According to r2SCAN+rVV10, an O atom (bonded to C, and to Ti of the surface) of intact adsorbed COS on bare, unpassivated (001) surface of the C54 polymorph of TiSi2 (coverage 0.64 per nm²) (remark: the thin slab distorts; the surface is metastable, as it has a lower form; partly dissociated, with a bond stretched by over 18%) has an oxygen–carbon bond length of 1.31 Å, an O–Ti bond length to the surface of 1.98 Å and a vertical position with respect to the top non-H surface atom prior to adsorption of 1.8 Å.
According to r2SCAN+rVV10, an O atom (in C12H28HfO4; bonded to C and Hf, and to Si of the surface) of reacted Hf(OiPr)4 (split into C9H21HfO3 (on O) and C3H7O (on Si)) on amorphous SiO2 surface at a coverage of 4.1 OH per nm² (coverage 0.34 per nm²) (remark: one small patch, and a learned potential made the glass; the surface is metastable, as it has a lower form; other products may be lower) has an oxygen–carbon bond length of 1.48 Å, an oxygen–hafnium bond length of 2.47 Å, an O–Si bond length to the surface of 1.64 Å and a vertical position with respect to the top non-H surface atom prior to adsorption of -0.1 Å.
At the r2SCAN+rVV10 level, an O atom (in C5H7O2; bonded to C, and to In of the surface; one of 2 alike) of reacted acetylacetone (enol) (split into C5H7O2 (on In) and H (on O)) on OH-terminated bixbyite In2O3(111) with a bridging OH density of 3.4 nm⁻² (coverage 0.56 per nm²) (remark: other products may be lower) shows an oxygen–carbon bond length of 1.28 Å, an O–In bond length to the surface of 2.24 Å and a vertical position with respect to the top non-H surface atom prior to adsorption of 0.9 Å.
According to r2SCAN+rVV10, an O atom (in CO; bonded to C; one of 2 alike) of the adsorbed product of the step W(CO)5* → W(CO)4* + CO* (earlier: W(CO)6 dissociates at its bond to CO) on bare Co(0001) (coverage 1.19 per nm²) (remark: the product may have lower forms) has an oxygen–carbon bond length of 1.18 Å and a vertical position with respect to the top non-H surface atom prior to adsorption of 2.7 Å.